formula; symmetry; functional; mixing enthalpy with respect to I4/mmm Ta2Ru and I4/mmm Nb2Ru [meV per atom]
NbRuTa; Fmm2; optB86b-vdW; -2.813